Calculated properties

Calculations on the reaction Ni(cyclo[C(CHCH3)CHCHCHCH])(EtCp)* → Ni(EtCp)* + cyclo[C(CHCH3)CHCHCHCH]* on Ni/Si-terminated NiSi(010) (axes b < a < c) with rev-vdW-DF2 (remark: the surface itself rearranges) yield a d(Ni–C) at the transition state for the bond being cleaved of 2.65 angstrom, a magnitude of the imaginary vibrational wavenumber at the saddle point, slab kept rigid of 60 cm⁻¹, a Q_ads^TS (Bader, net) of -1.64 e and a zero-point energy contribution to the forward activation barrier of -0.03 eV.

Calculations on the reaction NiCp(NO)* → Ni(NO)* + (Cp)* on Al/Ni-terminated NiAl(110) precovered with 2.1 CH3CH(CH2)CH3 per nm² (0.94 nm² cell) with rev-vdW-DF2 (remark: a lower path may have been missed; DFT didn't follow the whole path) yield a d(Ni–C) at the transition state for the bond being cleaved of 2.80 angstrom, a magnitude of the imaginary vibrational wavenumber at the saddle point, slab kept rigid of 61 cm⁻¹, a Q_ads^TS (Bader, net) of -1.81 e and a zero-point energy contribution to the forward activation barrier of -0.10 eV.